{"formula": "tetragonal In3Sb2P", "sg": "I-4m2", "xc": "r2SCAN", "remark": "doubtful: the cell and its end members may not have kept one structure", "energy of mixing ΔE_mix (reference states: InSb and InP, both in space group F-43m) [meV per atom]": 45.83}